Calculated properties

1. Ni8Sb (I4/mmm): HSE06 magnetic moment 0.6 μB/atom
2. BaYNO (Pca2$_1$): HSE06 calculated band gap 2.9 eV
3. zinc blende gallium(III) nitride, silver on the gallium site, sublattice concentration 1/16: r²SCAN+D3(BJ) net spin moment of the cell 2 μB, largest spin moment on one atom 0.364 μB
4. RuCrP2 (Pmc21): r2SCAN volume 13 Å³/atom
5. InAlSb$_2$ (Pm), neutral aluminum vacancy (site 1 of 3), calculated in a cell of 48 atoms: r²SCAN+SOC calculated widest gap near the Fermi level 0.625 eV, calculated gap between filled and empty levels 0.000 eV
6. BaPt$_3$As (Cmcm): PBEsol density of states within about 0.2 eV of the Fermi level 0.487 states/eV per atom, shear modulus (Hill average) 38.48 GPa, Young's modulus (Hill average) 105.4 GPa, Poisson's ratio (Hill average) 0.370, longitudinal speed of sound in a polycrystal 3.735 km/s, transverse speed of sound in a polycrystal 1.697 km/s
7. Nb$_2$Pd$_9$Bi (P4/mmm), neutral palladium vacancy (site 4 of 4), calculated in a cell of 24 atoms: r2SCAN density of states within about 0.4 eV of the Fermi level 0.672 states/eV per atom
8. KYRuH$_6$ (F-43m), barium on the potassium site, sublattice concentration 1/8: r2SCAN lattice constant a 7.326 Å, mean distance from the doped site to its 12 nearest neighbours 2.634 Å, change in volume per atom 1.676 %
9. CrGaSe$_3$ (P2$_1$/m), sheet, number of layers: 2: r²SCAN+rVV10 cleavage energy 0.3 J/m2
10. Ba$_3$SeO$_6$ (R-3), cesium on the barium site (6-fold site), sublattice concentration 1/9: PBEsol net spin moment of the cell 0.990 μB, largest spin moment on one atom 0.078 μB
11. AgIn$_4$(110) (I4/m), slab thickness = 14.6 Å: HSE06 (remark: doubtful: it includes the strain energy of another functional's geometry) surface energy 0.5 J/m2
12. CdZn$_5$SSe$_5$ (Cm), neutral zinc vacancy (site 2 of 5), 36-atom simulation cell, with respect to the elemental phases: SevenNet-0 (machine-learned potential) formation energy 2.3 eV
13. NbFeNiGa (I-4m2), (100) surface, 7.7 Å film: r2SCAN density of states within about 0.2 eV of the Fermi level 0.912 states/eV per atom
14. LaY$_3$In$_2$(110) (Pmc2$_1$), slab thickness = 9.3 Å: HSE12 (remark: doubtful: it includes the strain energy of another functional's geometry) surface energy 1.0 J/m2
15. Ag3NbSe2Te2 (Cmm2): PBEsol+DMFT largest lasting moment of a d shell in the paramagnet 0.000 μB, largest instantaneous moment of a d shell 1.701 μB
16. Nb$_6$WRh (Pm-3), neutral tungsten vacancy, calculated in a cell of 32 atoms: HSE06 density of states within about 0.4 eV of the Fermi level 0.774 states/eV per atom
17. LiCe$_2$O$_3$H (Immm): r2SCAN density of states within about 0.2 eV of the Fermi level 0.637 states/eV per atom, spin polarisation near the Fermi level 89.37 %, largest spin moment on one atom 0.886 μB
18. Pb$_3$SnSe$_4$ (P-1), neutral tin-on-selenium antisite defect (next to 5 Pb and 1 Sn), calculated in a cell of 32 atoms: HSE06 calculated gap between filled and empty levels 0.000 eV
19. YbBi$_2$O$_4$I (P4/mmm): HSE06 density of states within about 0.4 eV of the Fermi level 0.424 states/eV per atom
20. Ge$_7$Si$_9$ (Cm), phosphorus on the silicon site (site 9 of 9), sublattice concentration 1/27: HSE06 calculated widest gap near the Fermi level 0.906 eV, calculated gap between filled and empty levels 0.000 eV
21. CsCl-type ruthenium monoaluminide, cobalt on the ruthenium site, sublattice concentration 1/16: HSE06 density of states within about 0.4 eV of the Fermi level 0.532 states/eV per atom
22. Rb$_2$PdH$_4$ (P4$_2$/mnm): BLYP shear modulus (Hill average) 4.91 GPa, Young's modulus (Hill average) 12.81 GPa, elastic constant C11 18.39 GPa, elastic constant C12 10.07 GPa, elastic constant C13 6.10 GPa, elastic constant C33 17.97 GPa
23. PdAl$_3$(100) (Pnma), slab thickness = 16.8 Å: r²SCAN+D3(BJ) work function 4.2 eV
24. ZnSe (R3m), (11-20) surface, 4.0 Å film: r2SCAN ionization potential 6.2 eV [experiment: ZnSe (F-43m): ionisation energy 6.76 eV]